[r²SCAN] Cl-for-O substitution in a monoclinic HfO₂(001) stack with TaC(001) electrodes on both sides, N = 7.5×10¹³ cm⁻², 2.3 Å from the electrode's outermost plane at interface 1, site with 2 Hf and 1 Ta bonds (remark: one site in one model; another form of the defect shifts it differently; includes a wider rearrangement of the stack; only its sign was checked against measurements): ΔΦB,n (> 0 when the effective work function increases) = 0.37 eV
[r²SCAN] Mg and Hf co-doped wurtzite Al₀.₆₇Sc₀.₃₃N (4.17% and 4.17% of cation sites, respectively), relaxed lattice parameters and positions (zero stress), one Al₂₈Sc₁₆Hf₂Mg₂N₄₈ SQS, no configurational averaging (remark: the same calculation in r2SCAN+rVV10 missed its lab check): ε∞,⊥ = 5.06, extraordinary component of the high-frequency dielectric tensor, E ∥ c = 5.33
[ωB97M-V//ωB97X-D3(BJ)] gaseous Au(PMe3), name: (trimethylphosphine)gold: contribution of gold 6s atomic orbitals to the molecular orbital holding the excess electron in the dissociated anion = 96 %, r.m.s. radius of the captured electron's orbital in the anion after dissociation = 2.1 angstrom
[HSE06 on r2SCAN geometries] amorphous InGaZnO₄ generated with a cooling rate of 270 K/ps, O atom (bonded to 1 In and 2 Ga; 2.46 Å from the defect) at interstitial H (charge -1; as H on metal; nearest metals Ga at 1.7 Å, In at 2.3 Å, Ga at 2.5 Å, Ga at 2.6 Å and Zn at 3.1 Å) (remark: such values missed their lab check; a learned potential made the glass; usually not the lowest form at this charge): nuclear quadrupole coupling constant C_Q of ¹⁷O = 6.34 MHz
[harmonic transition-state theory on RPBE//rev-vdW-DF2] the reaction SiFI* → SiF* + I* on Ru/Si-terminated CsCl-type RuSi(110): base-10 logarithm of the forward reaction rate constant in s⁻¹ at 200 °C = 10.8, base-10 logarithm of the forward reaction rate constant in s⁻¹ at 300 °C = 11.1, base-10 logarithm of the forward reaction rate constant in s⁻¹ at 400 °C = 11.3, log10 of the backward rate constant in site⁻¹ s⁻¹ at 300 °C and unit coverages = 9.1
[rev-vdW-DF2] single Cs adatom on a free-standing pristine 1H-TaS₂ monolayer (remark: the same calculation in r2SCAN+rVV10 missed its lab check): binding energy at the most stable site, relative to the free atom (positive = bound) = 3.61 eV, ETS (through-sheet penetration, free atom = 0) = 8.52 eV, energy relative to bulk Cs at its deepest site = -2.90 eV, transition-state energy of through-layer migration, bulk cesium as reference = 9.24 eV
[RPBE//rev-vdW-DF2] C2 on the Ni/Si-terminated NiSi(010) surface (b < a < c setting) (remark: the same calculation in rev-vdW-DF2 missed its lab check; the surface itself rearranges): formation energy relative to CH₄(g) and H₂(g) = 4.22 eV
[r2SCAN+rVV10] Lu-doped wurtzite GaN with Lu on 16.7% of cation sites, (0001) thin film, in-plane biaxial strain +2%, one Ga₄₀Lu₈N₄₈ quasirandom supercell, homogeneous ferroelectric switching along the path through the planar h-BN-like configuration (remark: this method missed its lab check; real films switch at far lower fields): intrinsic Ec from the steepest slope of the path (forward) = 29.9 MV/cm, intrinsic coercive field from max. dE/dP along the path, backward switching = 30.1 MV/cm
[harmonic transition-state theory on optB88-vdW//rev-vdW-DF2] reaction CCHCHC* → CHCHC* + C* on Si-terminated C54-TiSi₂(111) (remark: the same calculation in rev-vdW-DF2 missed its lab check on barriers; the surface itself rearranges; a much lower path may exist): base-10 logarithm of the forward reaction rate constant in s⁻¹ at 200 °C = 1.4, base-10 logarithm of the forward reaction rate constant in s⁻¹ at 300 °C = 3.5, base-10 logarithm of the forward reaction rate constant in s⁻¹ at 400 °C = 4.9, log10 of the backward rate constant in site⁻¹ s⁻¹ at 300 °C and unit coverages = 1.8
[LDA] Ti-site-substituted SrTiO₃ in the perovskite structure (1 Zr per 4 f.u.), pseudomorphic (110) layer, equibiaxial strain -2%, crystal symmetry P1, pseudocubic axis convention a ≤ b (remark: not checked against measurements; for one orientation of the dopants; omits the quantum motion that keeps real SrTiO3 non-polar; includes local shifts around the defects): mean Ti polar displacement along the a axis = 0.048 angstrom, average polar displacement of Ti along b = 0.040 angstrom, site-averaged Ti polar displacement δc = 0.003 angstrom
[transition-state theory on HSE06-D3(BJ)//r2SCAN+rVV10] a-Si₃N₄ surface bearing 4.3 NH₂ groups and 4.3 NH groups per nm², (cyclopentadienyl)tris(dimethylamido)hafnium adsorbed on a full inhibitor layer of methanesulfonic acid (bound by MeSO3H + NH2* → CH3SO3* + NH3; 3.4 per nm²), less one molecule per cell,, cell footprint 1.16 nm² (remark: not checked against measurements; one patch of a glass that a learned potential made; the slab has a lower form; with estimated vibrations): kB T² d ln k_des/dT for molecular desorption at 250 °C = 0.98 eV, lg(k_des/s⁻¹), molecular desorption, T = 150 °C = 7.5, lg(k_des/s⁻¹), molecular desorption, T = 250 °C = 9.7, lg(k_des/s⁻¹), molecular desorption, T = 350 °C = 11.2
[B2GP-PLYP-D3(BJ)//ωB97X-D3(BJ)] gas-phase dissociative ionization e⁻ + Mo(cod)(CO)2 → Mo(cod)(CO)⁺ + CO + 2 e⁻, cod: 1,5-cyclooctadiene (remark: not checked against measurements): thermochemical reaction threshold ΔE(0 K) = 8.02 eV
[r2SCAN-D4//ωB97X-D3(BJ)] gas-phase dissociation Si(OMe)(OEt) → Si(OMe) + OEt (remark: not checked against measurements; a structure keeps a stray imaginary mode): BDE at 0 K = 4.49 eV
[r2SCAN+rVV10 on rescaled rev-vdW-DF2 geometries] one aluminum atom incorporated on the scandium sublattice in the outermost plane of the scandium-terminated (010) face of ScSi, axes c < a < b (remark: the same calculation in rev-vdW-DF2 missed its lab check on pure metals; reference state: run without spin, though it may be magnetic): energy of the impurity at this site relative to the same kind of site 4.8 Å deep (negative means more stable here) = -0.55 eV
[r2SCAN+rVV10] a-C:H with 36 at.% H (modeled as C₉₆H₅₄), one N2 molecule, bottleneck of a single cell, C26 ring, center 1.4 Å from nearest unperturbed host atom, min. contact N–H 1.69 Å (remark: not checked against measurements; the glass is a bond-switching model; for the intact gas, which may also react with the glass): bottleneck energy of the easiest permeation path through the glass, relative to the permeant in vacuum = 2.26 eV, Ea for diffusion (highest transition state on the easiest route through the glass vs. the most stable site) = 2.56 eV, ZPVE contribution to the permeation energy barrier = 0.07 eV
[optB88-vdW//r2SCAN+rVV10] clean Ru(0001) surface, reaction Hf(NMe2)4 → C8H23HfN4* + H* (by C-H scission; Hf(NMe2)4 = tetrakis(dimethylamido)hafnium) at a full inhibitor layer of butanal (bound by butanal → C4H7O* + ½ H2; 3.8 per nm²), cell footprint 1.57 nm² (remark: not checked against measurements): transition-state energy relative to the separated reactants = 0.42 eV, activation barrier relative to the adsorbed state = 1.36 eV, ΔETS = ETS(with inhibitor) − ETS(without inhibitor), best site on each surface = 3.14 eV